Relaxed structures from a DFT study of (CH3)2NNH2 adsorbed on Ru(0001) precovered with 0.6 cymene per nm²

They can include metastable forms and reference structures, such as a clean host or a free molecule. Learned potentials proposed many of the starting structures, and made any amorphous part.

A slab (C12H22N2Ru100), relaxed in rev-vdW-DF2 with the first 50 atoms held:
136
Lattice="13.5531 0 0 -6.7765 11.7373 0 0 0 25" pbc="T T F"
Ru 0 1.565 6
Ru 2.711 1.565 6
Ru 5.421 1.565 6
Ru 8.132 1.565 6
Ru 10.842 1.565 6
Ru -1.355 3.912 6
Ru 1.355 3.912 6
Ru 4.066 3.912 6
Ru 6.777 3.912 6
Ru 9.487 3.912 6
Ru -2.711 6.26 6
Ru 0 6.26 6
Ru 2.711 6.26 6
Ru 5.421 6.26 6
Ru 8.132 6.26 6
Ru -4.066 8.607 6
Ru -1.355 8.607 6
Ru 1.355 8.607 6
Ru 4.066 8.607 6
Ru 6.776 8.607 6
Ru -5.421 10.955 6
Ru -2.711 10.955 6
Ru 0 10.955 6
Ru 2.711 10.955 6
Ru 5.421 10.955 6
Ru 1.355 0.782 8.138
Ru 4.066 0.782 8.138
Ru 6.777 0.782 8.138
Ru 9.487 0.782 8.138
Ru 12.198 0.782 8.138
Ru 0 3.13 8.138
Ru 2.711 3.13 8.138
Ru 5.421 3.13 8.138
Ru 8.132 3.13 8.138
Ru 10.843 3.13 8.138
Ru -1.355 5.477 8.138
Ru 1.355 5.477 8.138
Ru 4.066 5.477 8.138
Ru 6.777 5.477 8.138
Ru 9.487 5.477 8.138
Ru -2.711 7.825 8.138
Ru 0 7.825 8.138
Ru 2.711 7.825 8.138
Ru 5.421 7.825 8.138
Ru 8.132 7.825 8.138
Ru -4.066 10.172 8.138
Ru -1.355 10.172 8.138
Ru 1.355 10.172 8.138
Ru 4.066 10.172 8.138
Ru 6.777 10.172 8.138
Ru 0 1.565 10.271
Ru 2.713 1.562 10.278
Ru 5.417 1.567 10.28
Ru 8.136 1.567 10.28
Ru 10.839 1.567 10.253
Ru -1.355 3.913 10.27
Ru 1.361 3.914 10.274
Ru 4.073 3.913 10.285
Ru 6.777 3.912 10.279
Ru 9.491 3.907 10.285
Ru -2.713 6.261 10.264
Ru 0 6.266 10.271
Ru 2.71 6.257 10.264
Ru 5.417 6.259 10.273
Ru 8.134 6.26 10.278
Ru -4.061 8.61 10.271
Ru -1.358 8.607 10.274
Ru 1.355 8.617 10.288
Ru 4.062 8.61 10.284
Ru 6.783 8.61 10.273
Ru -5.417 10.956 10.262
Ru -2.712 10.952 10.269
Ru 0.001 10.954 10.272
Ru 2.713 10.96 10.274
Ru 5.415 10.955 10.277
Ru 1.386 0.772 12.331
Ru 4.056 0.782 12.341
Ru 6.731 0.768 12.332
Ru 2.715 3.094 12.326
Ru 5.426 3.121 12.34
Ru 0.049 3.152 12.328
Ru -1.356 5.513 12.331
Ru 1.302 5.473 12.309
Ru 6.799 5.476 12.333
Ru 9.477 5.508 12.334
Ru -2.705 7.819 12.343
Ru -0.022 7.823 12.338
Ru 8.138 7.824 12.342
Ru 5.48 7.862 12.312
Ru 6.812 10.147 12.331
Ru -4.065 10.175 12.341
Ru -1.365 10.162 12.336
Ru 1.319 10.15 12.339
Ru 9.429 0.766 12.446
Ru 12.225 0.777 12.36
Ru 8.088 3.153 12.354
Ru 10.855 3.159 12.394
Ru 4.055 5.48 12.398
Ru 2.714 7.809 12.389
Ru 4.083 10.143 12.357
C 10.786 0.08 14.36
C 11.992 0.884 14.507
C 9.381 2.077 14.456
N 3.161 7.361 14.49
C 9.463 0.639 14.581
H 6.67 0.886 14.592
C 11.857 2.315 14.64
C 10.566 2.916 14.562
N 3.707 5.984 14.611
H 4.129 10.742 14.598
H 8.428 2.559 14.723
H 1.73 5.226 14.704
H 3.917 8.019 14.73
H 0.416 2.827 14.835
H 1.492 10.609 14.776
H 12.874 0.41 14.95
H 10.438 3.923 14.97
H 5.677 6.658 14.979
H 3.013 4.107 15.243
H -0.718 4.165 15.208
H 2.383 7.487 15.156
C -0.567 3.079 15.28
C 2.679 5.153 15.268
C 4.928 6.001 15.447
C 1.666 11.548 15.357
C 7.097 0.498 15.544
H 5.333 4.981 15.465
H -0.422 11.532 15.947
H 7.175 1.357 16.231
H -0.513 2.797 16.349
H 2.525 5.487 16.313
H 4.689 6.339 16.474
H 3.166 10.568 16.638
C 2.235 11.148 16.73
H 9.233 0.307 17.332
H 1.504 10.539 17.284

A slab (C12H22N2Ru100), relaxed in rev-vdW-DF2 with the first 50 atoms held:
136
Lattice="13.5531 0 0 -6.7765 11.7373 0 0 0 25" pbc="T T F"
Ru 0 1.565 6
Ru 2.711 1.565 6
Ru 5.421 1.565 6
Ru 8.132 1.565 6
Ru 10.842 1.565 6
Ru -1.355 3.912 6
Ru 1.355 3.912 6
Ru 4.066 3.912 6
Ru 6.777 3.912 6
Ru 9.487 3.912 6
Ru -2.711 6.26 6
Ru 0 6.26 6
Ru 2.711 6.26 6
Ru 5.421 6.26 6
Ru 8.132 6.26 6
Ru -4.066 8.607 6
Ru -1.355 8.607 6
Ru 1.355 8.607 6
Ru 4.066 8.607 6
Ru 6.776 8.607 6
Ru -5.421 10.955 6
Ru -2.711 10.955 6
Ru 0 10.955 6
Ru 2.711 10.955 6
Ru 5.421 10.955 6
Ru 1.355 0.782 8.138
Ru 4.066 0.782 8.138
Ru 6.777 0.782 8.138
Ru 9.487 0.782 8.138
Ru 12.198 0.782 8.138
Ru 0 3.13 8.138
Ru 2.711 3.13 8.138
Ru 5.421 3.13 8.138
Ru 8.132 3.13 8.138
Ru 10.843 3.13 8.138
Ru -1.355 5.477 8.138
Ru 1.355 5.477 8.138
Ru 4.066 5.477 8.138
Ru 6.777 5.477 8.138
Ru 9.487 5.477 8.138
Ru -2.711 7.825 8.138
Ru 0 7.825 8.138
Ru 2.711 7.825 8.138
Ru 5.421 7.825 8.138
Ru 8.132 7.825 8.138
Ru -4.066 10.172 8.138
Ru -1.355 10.172 8.138
Ru 1.355 10.172 8.138
Ru 4.066 10.172 8.138
Ru 6.777 10.172 8.138
Ru -5.422 10.958 10.248
Ru -0.001 1.565 10.275
Ru 2.71 1.561 10.279
Ru 5.421 1.568 10.289
Ru 8.13 1.564 10.276
Ru 10.835 1.57 10.286
Ru -1.361 3.911 10.27
Ru 1.351 3.913 10.259
Ru 4.069 3.919 10.29
Ru 6.773 3.912 10.27
Ru 9.488 3.914 10.276
Ru -2.712 6.263 10.276
Ru 0.003 6.266 10.263
Ru 2.711 6.259 10.267
Ru 5.415 6.252 10.274
Ru 8.131 6.26 10.285
Ru -4.067 8.609 10.274
Ru -1.358 8.606 10.265
Ru 1.355 8.611 10.278
Ru 4.06 8.615 10.264
Ru 6.785 8.614 10.277
Ru -2.713 10.958 10.274
Ru 0 10.953 10.284
Ru 2.708 10.954 10.268
Ru 5.416 10.953 10.281
Ru 6.78 0.778 12.343
Ru 9.468 0.778 12.339
Ru 5.425 3.12 12.344
Ru 8.13 3.131 12.343
Ru 0.001 3.173 12.327
Ru 2.708 3.151 12.323
Ru 10.831 3.151 12.338
Ru 1.306 5.446 12.308
Ru -1.35 5.475 12.343
Ru 6.797 5.473 12.332
Ru 9.488 5.48 12.342
Ru -2.674 7.789 12.332
Ru -0.017 7.824 12.331
Ru 5.437 7.829 12.301
Ru -1.311 10.158 12.331
Ru 1.356 10.186 12.346
Ru 4.032 10.165 12.33
Ru 1.359 0.823 12.367
Ru 4.109 0.807 12.36
Ru 12.151 0.805 12.358
Ru 4.056 5.486 12.411
Ru 2.722 7.814 12.389
Ru 8.135 7.776 12.351
Ru -4.019 10.144 12.412
Ru 6.751 10.159 12.368
H 11.83 1.021 14.225
C -5.294 9.514 14.421
C -4.07 11.627 14.402
C 1.463 0.631 14.529
N 2.834 7.216 14.494
C 6.997 10.228 14.527
N 3.751 6.058 14.635
C -4.024 10.189 14.553
C -6.568 11.668 14.615
H 3.627 0.44 14.669
H 1.875 6.892 14.693
H 5.406 7.37 14.718
H 8.24 8.446 14.696
H 1.536 1.64 14.932
H 2.179 4.694 14.988
H 6.16 9.675 14.953
H -1.921 10.001 15.032
C 12.511 0.654 15.091
H -2.82 8.463 15.061
H -0.229 2.688 15.194
H 3.082 7.946 15.18
H 5.708 5.719 15.312
C 4.976 6.536 15.302
C -2.889 9.539 15.297
H 4.386 10.675 15.26
H 3.798 4.154 15.503
C 3.116 5.015 15.47
C -0.756 1.962 15.835
C 4.769 11.502 15.881
H 11.847 2.431 16.128
H 10.674 0.358 16.192
H 4.749 6.867 16.336
H -3.034 9.646 16.389
H 2.925 5.395 16.491
H -0.158 1.777 16.741
H 5.257 11.091 16.779

A slab (C12H22N2Ru100), relaxed in rev-vdW-DF2 with the first 50 atoms held:
136
Lattice="13.5531 0 0 -6.7765 11.7373 0 0 0 25" pbc="T T F"
Ru 0 1.565 6
Ru 2.711 1.565 6
Ru 5.421 1.565 6
Ru 8.132 1.565 6
Ru 10.842 1.565 6
Ru -1.355 3.912 6
Ru 1.355 3.912 6
Ru 4.066 3.912 6
Ru 6.777 3.912 6
Ru 9.487 3.912 6
Ru -2.711 6.26 6
Ru 0 6.26 6
Ru 2.711 6.26 6
Ru 5.421 6.26 6
Ru 8.132 6.26 6
Ru -4.066 8.607 6
Ru -1.355 8.607 6
Ru 1.355 8.607 6
Ru 4.066 8.607 6
Ru 6.776 8.607 6
Ru -5.421 10.955 6
Ru -2.711 10.955 6
Ru 0 10.955 6
Ru 2.711 10.955 6
Ru 5.421 10.955 6
Ru 1.355 0.782 8.138
Ru 4.066 0.782 8.138
Ru 6.777 0.782 8.138
Ru 9.487 0.782 8.138
Ru 12.198 0.782 8.138
Ru 0 3.13 8.138
Ru 2.711 3.13 8.138
Ru 5.421 3.13 8.138
Ru 8.132 3.13 8.138
Ru 10.843 3.13 8.138
Ru -1.355 5.477 8.138
Ru 1.355 5.477 8.138
Ru 4.066 5.477 8.138
Ru 6.777 5.477 8.138
Ru 9.487 5.477 8.138
Ru -2.711 7.825 8.138
Ru 0 7.825 8.138
Ru 2.711 7.825 8.138
Ru 5.421 7.825 8.138
Ru 8.132 7.825 8.138
Ru -4.066 10.172 8.138
Ru -1.355 10.172 8.138
Ru 1.355 10.172 8.138
Ru 4.066 10.172 8.138
Ru 6.777 10.172 8.138
Ru -0.007 1.562 10.273
Ru 2.708 1.562 10.284
Ru 5.419 1.565 10.28
Ru 8.127 1.568 10.276
Ru 10.841 1.564 10.254
Ru -1.359 3.905 10.272
Ru 1.356 3.911 10.274
Ru 4.067 3.913 10.288
Ru 6.767 3.915 10.278
Ru 9.484 3.913 10.275
Ru -2.718 6.263 10.263
Ru -0.001 6.267 10.267
Ru 2.708 6.257 10.267
Ru 5.416 6.259 10.271
Ru 8.133 6.263 10.275
Ru -4.061 8.611 10.268
Ru -1.357 8.607 10.274
Ru 1.355 8.617 10.284
Ru 4.062 8.614 10.283
Ru 6.782 8.606 10.274
Ru -5.419 10.958 10.264
Ru -2.711 10.953 10.27
Ru 0 10.959 10.272
Ru 2.712 10.962 10.279
Ru 5.416 10.958 10.279
Ru 1.402 0.777 12.338
Ru 4.075 0.782 12.345
Ru 6.746 0.765 12.335
Ru 2.705 3.103 12.332
Ru 5.422 3.115 12.341
Ru 8.079 3.161 12.338
Ru -1.348 5.519 12.329
Ru 1.297 5.454 12.307
Ru 6.798 5.482 12.327
Ru 9.479 5.51 12.33
Ru -2.708 7.82 12.343
Ru -0.02 7.829 12.334
Ru 5.47 7.849 12.311
Ru 8.143 7.816 12.337
Ru 4.076 10.146 12.348
Ru 6.816 10.137 12.329
Ru -4.051 10.168 12.335
Ru -1.352 10.172 12.343
Ru 1.328 10.166 12.338
Ru 12.241 0.731 12.45
Ru 9.463 0.778 12.396
Ru 0.037 3.155 12.355
Ru 10.834 3.158 12.358
Ru 4.058 5.485 12.403
Ru 2.72 7.812 12.384
C 12.191 2.296 14.355
C 11.188 0.073 14.47
C 10.885 2.924 14.502
N 2.871 7.221 14.49
C 9.86 0.664 14.563
C 12.383 0.874 14.585
C 9.72 2.082 14.633
H -0.495 2.946 14.586
N 3.759 6.036 14.618
H 6.781 10.071 14.624
H 0.967 0.724 14.737
H 1.911 6.934 14.734
H 4.484 10.747 14.743
H 8.16 3.611 14.752
H 5.449 7.311 14.759
H 10.844 3.926 14.94
H 2.145 4.71 14.938
H 9.058 0.046 14.978
H 7.635 1.967 15.228
C 8.478 2.67 15.248
H 3.173 7.95 15.153
C 0.076 0.42 15.341
H 5.701 5.635 15.305
C 4.99 6.471 15.31
C 3.088 4.996 15.43
H 3.741 4.113 15.45
C 6.929 10.652 15.561
H -5.634 10.367 15.946
H 8.696 2.939 16.299
H 6.164 10.313 16.28
H 4.758 6.774 16.351
H 2.904 5.365 16.457
H 0.233 2.237 16.572
C 0.177 1.146 16.694
H 1.077 0.818 17.235
H 12.851 0.919 17.32

A slab (C12H22N2Ru100), relaxed in rev-vdW-DF2 with the first 50 atoms held:
136
Lattice="13.5531 0 0 -6.7765 11.7373 0 0 0 25" pbc="T T F"
Ru 0 1.565 6
Ru 2.711 1.565 6
Ru 5.421 1.565 6
Ru 8.132 1.565 6
Ru 10.842 1.565 6
Ru -1.355 3.912 6
Ru 1.355 3.912 6
Ru 4.066 3.912 6
Ru 6.777 3.912 6
Ru 9.487 3.912 6
Ru -2.711 6.26 6
Ru 0 6.26 6
Ru 2.711 6.26 6
Ru 5.421 6.26 6
Ru 8.132 6.26 6
Ru -4.066 8.607 6
Ru -1.355 8.607 6
Ru 1.355 8.607 6
Ru 4.066 8.607 6
Ru 6.776 8.607 6
Ru -5.421 10.955 6
Ru -2.711 10.955 6
Ru 0 10.955 6
Ru 2.711 10.955 6
Ru 5.421 10.955 6
Ru 1.355 0.782 8.138
Ru 4.066 0.782 8.138
Ru 6.777 0.782 8.138
Ru 9.487 0.782 8.138
Ru 12.198 0.782 8.138
Ru 0 3.13 8.138
Ru 2.711 3.13 8.138
Ru 5.421 3.13 8.138
Ru 8.132 3.13 8.138
Ru 10.843 3.13 8.138
Ru -1.355 5.477 8.138
Ru 1.355 5.477 8.138
Ru 4.066 5.477 8.138
Ru 6.777 5.477 8.138
Ru 9.487 5.477 8.138
Ru -2.711 7.825 8.138
Ru 0 7.825 8.138
Ru 2.711 7.825 8.138
Ru 5.421 7.825 8.138
Ru 8.132 7.825 8.138
Ru -4.066 10.172 8.138
Ru -1.355 10.172 8.138
Ru 1.355 10.172 8.138
Ru 4.066 10.172 8.138
Ru 6.777 10.172 8.138
Ru 0 1.561 10.271
Ru 2.708 1.566 10.266
Ru 5.425 1.569 10.277
Ru 8.129 1.573 10.283
Ru 10.844 1.568 10.265
Ru -1.354 3.912 10.281
Ru 1.358 3.91 10.285
Ru 4.071 3.913 10.276
Ru 6.775 3.91 10.253
Ru 9.491 3.914 10.274
Ru -2.706 6.264 10.271
Ru 0.003 6.266 10.279
Ru 2.709 6.262 10.275
Ru 5.421 6.256 10.275
Ru 8.133 6.259 10.273
Ru -4.068 8.61 10.275
Ru -1.347 8.604 10.279
Ru 1.351 8.607 10.281
Ru 4.068 8.61 10.279
Ru 6.775 8.611 10.264
Ru -5.426 10.957 10.268
Ru -2.712 10.951 10.279
Ru 0.002 10.957 10.276
Ru 2.712 10.957 10.28
Ru 5.423 10.957 10.272
Ru 4.033 0.748 12.332
Ru 6.779 0.738 12.35
Ru 1.342 0.778 12.334
Ru 9.51 0.76 12.335
Ru 12.194 0.784 12.342
Ru -0.006 3.126 12.344
Ru 2.667 3.124 12.339
Ru 10.877 3.113 12.335
Ru -1.353 5.45 12.326
Ru 1.367 5.446 12.328
Ru 9.538 5.506 12.336
Ru -2.741 7.84 12.321
Ru 2.745 7.833 12.328
Ru 5.415 7.862 12.332
Ru 8.136 7.858 12.329
Ru -4.074 10.161 12.335
Ru -1.374 10.182 12.326
Ru 1.374 10.2 12.33
Ru 4.069 10.175 12.342
Ru 6.779 10.169 12.341
Ru 5.378 3.086 12.44
Ru 8.16 3.124 12.391
Ru 4.027 5.505 12.355
Ru 6.786 5.503 12.36
Ru 0.009 7.821 12.432
C 5.432 4.613 14.361
C 6.469 2.401 14.458
C 6.729 5.258 14.507
H 4.099 0.634 14.553
C 7.788 3.012 14.559
C 5.262 3.186 14.577
C 7.905 4.432 14.637
H 4.556 5.247 14.601
H 6.415 1.336 14.729
H 3.129 3.027 14.744
N -0.018 7.743 14.727
H -0.828 5.909 14.83
H 9.418 5.997 14.768
H -1.923 7.123 14.782
H 1.469 6.249 14.933
H 6.756 6.259 14.948
H -1.285 9.428 14.933
H 8.596 2.404 14.974
H 2.067 7.935 14.996
H 0.47 9.77 15.042
H 9.997 4.357 15.211
N -1.044 6.834 15.249
C 4.025 2.705 15.331
C 9.137 5.038 15.252
C 1.255 7.261 15.31
C -0.323 9.063 15.328
C 3.954 1.194 15.506
H 2.968 0.894 15.889
H 4.726 0.831 16.205
H 8.927 5.283 16.31
H 1.17 7.239 16.412
H -0.384 8.96 16.426
H 3.877 4.482 16.619
C 3.937 3.388 16.707
H 3.044 3.042 17.247
H 4.823 3.144 17.316
